Calculated properties

At the HSE06 level, a neutral Pt-on-Rh antisite in Ca6RhPt (P-31c) (32-atom cell, from the pure elements) (remark: doubtful: it includes the strain energy of another functional's geometry) shows a formation energy of -1.1 eV.

According to PET-OMat-S (machine-learned potential), a neutral vacancy on the Ni sublattice (site 5 of 5) in tetragonal CrNi₁₄Cu (P4/mmm) (32-atom supercell, referenced to the pure elements) has a formation energy of 1.6 eV.

At the MACE-MPA-0 (machine-learned potential) level, a neutral O vacancy in SrPbTeO6 (P312) (27-atom cell, from the pure elements) shows a formation energy of 2.5 eV.

According to HSE06, a neutral vacancy on the Nb sublattice in tetragonal Ta₂NbSb (P4₂/mmc) (32-atom supercell, referenced to the pure elements) (remark: doubtful: it includes the strain energy of another functional's geometry) has a formation energy of 3.2 eV.

At the PBEsol level, a neutral vacancy on the Pd sublattice in tetragonal Ti₄Fe₃Pd (P4/mmm) (32-atom supercell, referenced to the pure elements) shows a formation energy of 1.3 eV.

According to LDA, a neutral P vacancy (next to 3 Ga and 1 In) in In2Ga3P2Sb3 (Cm) (30-atom cell, from the pure elements) (remark: doubtful: it includes the strain energy of another functional's geometry) has a formation energy of 2.2 eV.

According to TM, a neutral vacancy on the In sublattice (site 4 of 4) in tetragonal CaLa₂In₉ (P4/mmm) (24-atom supercell, referenced to the pure elements) (remark: doubtful: it includes the strain energy of another functional's geometry) has a formation energy of 1.5 eV.

According to r2SCAN, a neutral Si-on-Ga antisite in cubic PtGaSi (F-43m) (48-atom supercell, referenced to the pure elements) has a formation energy of 0.0 eV.

At the r2SCAN+SOC level, a neutral Ru vacancy (next to 1 C and 2 N) in Mo2Ru2CN (Pm) (36-atom cell, from the pure elements) (remark: doubtful: it includes the strain energy of another functional's geometry) shows a formation energy of 1.1 eV.

At the WC level, a neutral Pt vacancy (site 2 of 4) in Ta2Pt9Al (P4/mmm) (24-atom cell, from the pure elements) (remark: doubtful: it includes the strain energy of another functional's geometry) shows a formation energy of 2.2 eV.

At the PET-OMAD-S (machine-learned potential) level, a neutral N interstitial in orthorhombic Ir₅RhAl₆ (Cmmm) (36-atom supercell, referenced to the pure elements) (remark: doubtful) shows a formation energy of 3.2 eV.

According to MACE-MPA-0 (machine-learned potential), a neutral vacancy on the Cu sublattice in hexagonal Co₄NiCu (P-6) (36-atom supercell, referenced to the pure elements) has a formation energy of 1.3 eV.